{"compound": "(110) tetragonal Pt3Ag2 surface", "space_group": "No. 139", "system": "3.9 Å thick film", "method": "HSE06 hybrid DFT", "remark": "doubtful: it includes the strain energy of another functional's geometry", "surface energy per unit area [J/m²]": 1.59}
{"compound": "(0001) hexagonal ZrPt3 surface", "system": "11.5 Å thick film", "method": "r2SCAN meta-GGA", "surface energy per unit area [J/m²]": 2.01}
{"compound": "CsPSSe2", "space_group": "Immm", "system": "(110) surface, 17.0 Å film", "method": "r2SCAN meta-GGA", "surface energy per unit area [J/m²]": 0.08}
{"compound": "(11-20) trigonal HfZr2S6 surface", "space_group": "No. 164", "system": "7.0 Å thick film", "method": "GGA-PBEsol", "surface energy per unit area [J/m²]": 0.35}
{"compound": "(100) tetragonal Nb2Rh surface", "space_group": "No. 140", "system": "6.2 Å thick film", "method": "GGA-PBEsol", "surface energy per unit area [J/m²]": 2.64}
{"compound": "(100) monoclinic Sc2Co2Si surface", "space_group": "No. 15", "system": "12.7 Å thick film", "method": "DFT-LDA", "remark": "doubtful: it includes the strain energy of another functional's geometry", "surface energy per unit area [J/m²]": 2.09}
{"compound": "(101) tetragonal LaPd4In2 surface", "space_group": "No. 139", "system": "13.1 Å thick film", "method": "MACE-MPA-0 (machine-learned potential)", "surface energy per unit area [J/m²]": 0.88}
{"compound": "(010) monoclinic Pd6AuSb2 surface", "space_group": "No. 12", "system": "8.3 Å thick film", "method": "PET-OMat-S (machine-learned potential)", "surface energy per unit area [J/m²]": 1.00}
{"compound": "(10-10) trigonal RhNi2Te6 surface", "space_group": "No. 162", "system": "11.6 Å thick film", "method": "r2SCAN meta-GGA", "remark": "doubtful: the cells may differ in a second way, such as a distortion that only some of them made, so their differences needn't come from the stated change", "surface energy per unit area [J/m²]": 0.65}
{"compound": "(110) tetragonal Ba4CaZn surface", "space_group": "No. 123", "system": "8.7 Å thick film", "method": "r2SCAN meta-GGA", "surface energy per unit area [J/m²]": 0.35}
{"compound": "(100) tetragonal Cu5Al2Si surface", "space_group": "No. 139", "system": "3.8 Å thick film", "method": "r2SCAN+D4", "surface energy per unit area [J/m²]": 1.65}
{"compound": "(110) cubic HfNH surface", "space_group": "No. 216", "system": "7.0 Å thick film", "method": "GGA-PBEsol", "surface energy per unit area [J/m²]": 1.58}
{"compound": "(101) tetragonal Ti2WSi2 surface", "space_group": "No. 127", "system": "10.6 Å thick film", "method": "PET-MAD-S 1.6 (machine-learned potential)", "surface energy per unit area [J/m²]": 2.76}
{"compound": "(110) tetragonal PtCu4 surface", "space_group": "No. 139", "system": "3.9 Å thick film", "method": "SevenNet-l3i5 (machine-learned potential)", "surface energy per unit area [J/m²]": 1.61}
{"compound": "(110) cubic CuPtSb surface", "space_group": "No. 216", "system": "10.7 Å thick film", "method": "AM05", "remark": "doubtful: it includes the strain energy of another functional's geometry", "surface energy per unit area [J/m²]": 1.07}
{"compound": "(10-10) trigonal Ti6In2N surface", "space_group": "No. 164", "system": "20.4 Å thick film", "method": "r2SCAN+D3(BJ)-ATM", "surface energy per unit area [J/m²]": 1.95}